First-principles data

2H-MoTe2 (space group P63/mmc) / PBEsol on HSE06 bands with spin–orbit coupling / 300 K electron mobility parallel to the basal plane: 143.9 cm2/V·s / c-axis electron mobility μn (300 K): 157.6 cm2/V·s / electron mobility along the stress direction at 300 K: 143.9 cm2/V·s / average μe perpendicular to the stress direction at T = 300 K: 150.8 cm2/V·s / one-third of the trace of the hole mobility tensor at 300 K: 94.08 cm2/V·s / basal-plane μp at 300 K: 115.9 cm2/V·s
ordered Ge0.75Si0.25 (space group #115) / PBEsol on HSE06 bands with spin–orbit coupling / 300 K electron mobility parallel to the basal plane: 14490 cm2/V·s; vs measured: Ge0.75Si0.25 (alloy, Fd-3m): electron mobility = 370 cm²/(V s) (2.9e+16 carriers per cm³)